According to r2SCAN+rVV10, Sr3Pd2Sb3 (Cmcm) has an elastic constant (C11) of 118 GPa, an elastic constant (C12) of 38.5 GPa, an elastic constant (C13) of 40.0 GPa, an elastic constant (C22) of 98.0 GPa, an elastic constant (C23) of 30.5 GPa and an elastic constant (C33) of 106 GPa.